Calculated properties

Compound  Space group  System  Functional  Remark  Result
4H-SiC  P63mc  Sr on Si's site, 4H polytype, quasi-cubic (k) Si site, charge -2, no free-carrier scattering, averaged over directions  r2SCAN + T-matrix and Boltzmann transport  this method missed its lab check on dopants that give free carriers; the defect's scattering is probably a little low; may not be converged in the phonon mesh  threshold defect concentration (lowering the lattice thermal conductivity at 300 K by 10%) 1.8e+18 cm⁻³; threshold defect concentration (lowering the lattice thermal conductivity at 300 K by 50%) 3.7e+19 cm⁻³
cubic diamond (carbon)  -  substitutional Cu atom (Cu_C), defect charge -1, spin moment 2 μ_B, phonon-electron scattering not included  HSE06 (partly with r2SCAN force constants) + T-matrix and Boltzmann transport  the same calculation in r2SCAN missed its lab check on dopants that give free carriers; leaves out scattering by the defect's spin or reorientation; rough, as its spin state depends on the k-points  threshold defect concentration (lowering the lattice thermal conductivity at 300 K by 10%) 7.4e+17 cm⁻³; threshold defect concentration (lowering the lattice thermal conductivity at 300 K by 50%) 1.3e+19 cm⁻³
zinc-blende Ge0.5Si0.5  -  F interstitial (F_i), ordered host, defect in charge state -1, excluding free-carrier scattering  PBEsol (partly with r2SCAN force constants) + T-matrix and Boltzmann transport  the same calculation in r2SCAN missed its lab check on dopants that give free carriers; the real, disordered material conducts heat much less well  threshold defect concentration (lowering the lattice thermal conductivity at 300 K by 10%) 1.8e+19 cm⁻³; threshold defect concentration (lowering the lattice thermal conductivity at 300 K by 50%) 2.8e+20 cm⁻³
wurtzite AlN  P63mc  P on Al's site, charge +2, no free-carrier scattering, averaged over directions  HSE06 (partly with r2SCAN force constants) + T-matrix and Boltzmann transport  the same calculation in r2SCAN missed its lab check on dopants that give free carriers; the defect's scattering is probably a little low  threshold defect concentration (lowering the lattice thermal conductivity at 300 K by 10%) 2.9e+19 cm⁻³; threshold defect concentration (lowering the lattice thermal conductivity at 300 K by 50%) 5.1e+20 cm⁻³
β-trisilicon tetranitride  -  O interstitial (O_i), charge state -2, free-carrier scattering neglected, directionally averaged  r2SCAN + T-matrix and Boltzmann transport  this method missed its lab check on dopants that give free carriers; the defect's scattering is probably a little low; this method makes the pure crystal's conductivity far too high; a defect's relative effect may be much too large  threshold defect concentration (lowering the lattice thermal conductivity at 300 K by 10%) 8.4e+18 cm⁻³; threshold defect concentration (lowering the lattice thermal conductivity at 300 K by 50%) 1.4e+20 cm⁻³
cubic gallium monoarsenide  -  Sb-on-Ga substitution (Sb_Ga), defect charge +2, carrier-phonon scattering not included  HSE06 (partly with r2SCAN force constants) + T-matrix and Boltzmann transport  the same calculation in r2SCAN missed its lab check on dopants that give free carriers; the defect's scattering is probably a little low; the change in the bonds probably reaches beyond the atoms calculated; from a small supercell, whose images affect the defect strongly  threshold defect concentration (lowering the lattice thermal conductivity at 300 K by 10%) 3.3e+19 cm⁻³; threshold defect concentration (lowering the lattice thermal conductivity at 300 K by 50%) 4.8e+20 cm⁻³
IGZO  R3m, #160  Fe interstitial (Fe_i), orientationally averaged, ordered configuration, +3 charge state with 5 unpaired electrons, without scattering by free carriers  PBEsol (partly with r2SCAN force constants) + T-matrix and Boltzmann transport  the same calculation in r2SCAN missed its lab check on dopants that give free carriers; the defect's scattering is probably a little low; leaves out scattering by the defect's spin or reorientation; the real, disordered material conducts heat much less well  threshold defect concentration (lowering the lattice thermal conductivity at 300 K by 10%) 1.2e+19 cm⁻³; threshold defect concentration (lowering the lattice thermal conductivity at 300 K by 50%) 2.6e+20 cm⁻³
zinc-blende indium monophosphide  F-43m, #216  B-on-In substitution (B_In), electrically neutral  PBEsol (partly with r2SCAN force constants) + T-matrix and Boltzmann transport  the same calculation in r2SCAN missed its lab check  threshold defect concentration (lowering the lattice thermal conductivity at 300 K by 10%) 4.7e+18 cm⁻³; threshold defect concentration (lowering the lattice thermal conductivity at 300 K by 50%) 6.7e+19 cm⁻³
c-elemental silicon  -  substitutional Ag atom (Ag_Si), defect charge +1, carrier-phonon scattering not included  r2SCAN + T-matrix and Boltzmann transport  this method missed its lab check on dopants that give free carriers; may not be converged in the phonon mesh; rough, as its electronic state depends on the k-points; sensitive to a small gap between the defect's levels  threshold defect concentration (lowering the lattice thermal conductivity at 300 K by 10%) 8.1e+17 cm⁻³; threshold defect concentration (lowering the lattice thermal conductivity at 300 K by 50%) 2e+19 cm⁻³
cubic boron monoarsenide  F-43m, #216  Fe-on-B substitution (Fe_B), uncharged, spin magnetic moment 1 μ_B  PBEsol (partly with r2SCAN force constants) + T-matrix and Boltzmann transport  the same calculation in r2SCAN missed its lab check; leaves out scattering by the defect's spin or reorientation; rough, as its spin state depends on the k-points  threshold defect concentration (lowering the lattice thermal conductivity at 300 K by 10%) 4.2e+17 cm⁻³; threshold defect concentration (lowering the lattice thermal conductivity at 300 K by 50%) 4.5e+18 cm⁻³
rutile tin(IV) oxide  P42/mnm, #136  Al-on-Sn substitution (Al_Sn), charge state -1, free-carrier scattering neglected, directionally averaged  PBEsol (partly with r2SCAN force constants) + T-matrix and Boltzmann transport  the same calculation in r2SCAN missed its lab check on dopants that give free carriers; the defect's scattering is probably a little low  threshold defect concentration (lowering the lattice thermal conductivity at 300 K by 10%) 4.9e+19 cm⁻³; threshold defect concentration (lowering the lattice thermal conductivity at 300 K by 50%) 7.3e+20 cm⁻³
rock-salt magnesium monoxide  -  C interstitial (C_i), neutral defect with 2 unpaired electrons  HSE06 (partly with r2SCAN force constants) + T-matrix and Boltzmann transport  the same calculation in r2SCAN missed its lab check; leaves out scattering by the defect's spin or reorientation  threshold defect concentration (lowering the lattice thermal conductivity at 300 K by 10%) 2.5e+19 cm⁻³; threshold defect concentration (lowering the lattice thermal conductivity at 300 K by 50%) 3.6e+20 cm⁻³
alpha-gallia  R-3c, #167  Ti-on-Ga substitution (Ti_Ga), charge state +1, free-carrier scattering neglected, directionally averaged  HSE06 (partly with r2SCAN force constants) + T-matrix and Boltzmann transport  the same calculation in r2SCAN missed its lab check on dopants that give free carriers; the defect's scattering is probably a little low  threshold defect concentration (lowering the lattice thermal conductivity at 300 K by 10%) 3.8e+20 cm⁻³
monoclinic zirconium oxide  -  B-on-Zr substitution (B_Zr), defect charge -1, off-center B resembling an interstitial next to a vacancy, scattering by free carriers excluded, mean over crystal directions  PBEsol (partly with r2SCAN force constants) + T-matrix and Boltzmann transport  the same calculation in r2SCAN missed its lab check on dopants that give free carriers; the defect's scattering is probably a little low; the host's anharmonic force constants fit less well than usual  threshold defect concentration (lowering the lattice thermal conductivity at 300 K by 10%) 3.5e+19 cm⁻³; threshold defect concentration (lowering the lattice thermal conductivity at 300 K by 50%) 5.1e+20 cm⁻³
3C-gallium monophosphide  -  Sn-on-Ga substitution (Sn_Ga), defect charge +1, carrier-phonon scattering not included  r2SCAN + T-matrix and Boltzmann transport  this method missed its lab check on dopants that give free carriers; the defect's scattering is probably a little low  threshold defect concentration (lowering the lattice thermal conductivity at 300 K by 10%) 8.7e+18 cm⁻³; threshold defect concentration (lowering the lattice thermal conductivity at 300 K by 50%) 1.5e+20 cm⁻³
sapphire (aluminium oxide)  -  Fe interstitial (Fe_i), charge state +2, free-carrier scattering neglected, directionally averaged  PBEsol (partly with r2SCAN force constants) + T-matrix and Boltzmann transport  the same calculation in r2SCAN missed its lab check on dopants that give free carriers; the defect's scattering is probably a little low  threshold defect concentration (lowering the lattice thermal conductivity at 300 K by 10%) 3.7e+19 cm⁻³; threshold defect concentration (lowering the lattice thermal conductivity at 300 K by 50%) 6e+20 cm⁻³
zinc-blende aluminium arsenide  -  C-on-Al substitution (C_Al), defect charge +1, carrier-phonon scattering not included  PBEsol (partly with r2SCAN force constants) + T-matrix and Boltzmann transport  the same calculation in r2SCAN missed its lab check on dopants that give free carriers; the defect's scattering is probably a little low  threshold defect concentration (lowering the lattice thermal conductivity at 300 K by 10%) 8.4e+18 cm⁻³; threshold defect concentration (lowering the lattice thermal conductivity at 300 K by 50%) 1.4e+20 cm⁻³
alpha-gallium mononitride  -  H interstitial (H_i), charge state +1, free-carrier scattering neglected, directionally averaged  r2SCAN + T-matrix and Boltzmann transport  this method missed its lab check on dopants that give free carriers; the defect's scattering is probably a little low; rough, as an atom is too loosely held to be harmonic  threshold defect concentration (lowering the lattice thermal conductivity at 300 K by 10%) 3.1e+18 cm⁻³; threshold defect concentration (lowering the lattice thermal conductivity at 300 K by 50%) 6.1e+19 cm⁻³
bixbyite In2O3  Ia-3  Au on In's site, S6-symmetric In site, charge +2, no free-carrier scattering  PBEsol (partly with r2SCAN force constants) + T-matrix and Boltzmann transport  the same calculation in r2SCAN missed its lab check on dopants that give free carriers; the defect's scattering is probably a little low  threshold defect concentration (lowering the lattice thermal conductivity at 300 K by 10%) 1.1e+20 cm⁻³
BN  F-43m  interstitial Si, neutral  HSE06 (partly with r2SCAN force constants) + T-matrix and Boltzmann transport  the same calculation in r2SCAN missed its lab check; from a small supercell, whose images affect the defect strongly  threshold defect concentration (lowering the lattice thermal conductivity at 300 K by 10%) 2e+18 cm⁻³; threshold defect concentration (lowering the lattice thermal conductivity at 300 K by 50%) 2.7e+19 cm⁻³
zinc-blende indium monoarsenide  -  vacancy on In's site, defect charge -3, carrier-phonon scattering not included  r2SCAN + T-matrix and Boltzmann transport  this method missed its lab check on dopants that give free carriers; the defect's scattering is probably a little low; the host's gap nearly or wholly closes in this functional; a lower structure may have been missed; this charge state may not be the stable one  threshold defect concentration (lowering the lattice thermal conductivity at 300 K by 10%) 3e+18 cm⁻³; threshold defect concentration (lowering the lattice thermal conductivity at 300 K by 50%) 4.4e+19 cm⁻³